| crystal | symmetry | case | method | remark | ionization potential [eV] | observed |
|---|---|---|---|---|---|---|
| InGaAlSb3 | P3m1 | (11-20) surface, 6.6 Å film | PW91 | - | 4.7 | - |
| tetragonal zirconium(IV) oxide | - | (100) surface plane, t_film = 5.4 Å | revTPSS | - | 4.9 | - |
| wurtzite gallium monophosphide | No. 186 | (11-20) surface plane, t_film = 3.9 Å | DFT-PBE | - | 5.8 | GaP (F-43m): ionisation energy = 5.86 eV |
| B1 caesium iodide | - | (001) surface plane, t_film = 11.7 Å | r2SCAN+D4 | - | 5.7 | CsI (Pm-3m): ionisation energy = 6.4 eV (photoemission threshold) |
| moly disulfide (MoS2) | - | two-dimensional crystal | DFT-PBE | - | 5.9 | - |
| carbon (C) | - | As(C) center in a sheet, 1 of 32 replaced | revPBE+D3(BJ) | doubtful | 4.2 | - |
| chalcopyrite CGSe | No. 122 | (110) surface plane, t_film = 7.9 Å | PBE+D3(BJ) | - | 5.0 | - |
| ZnGeN2 | P21/c | (010) surface, 15.9 Å film | DFT (LDA) | - | 6.2 | - |
| R-diniobium pentoxide | - | (110) surface plane, t_film = 11.0 Å | DFT (r2SCAN) | - | 7.0 | Nb2O5 (phase not stated): ionisation energy = 7.79 eV |
| wurtzite aluminium antimonide | - | (11-20) surface plane, t_film = 6.5 Å | DFT (r2SCAN) | - | 5.3 | AlSb (F-43m): ionisation energy = 5.2 eV |
| SiO2 | - | (001) film, about 8 Å thick, with Hf for the outermost Si | DFT-PBE | - | 2.5 | - |
| WMoS4 | No. 8 | two-dimensional crystal, 1 layer thick | DFT (LDA) | - | 6.1 | - |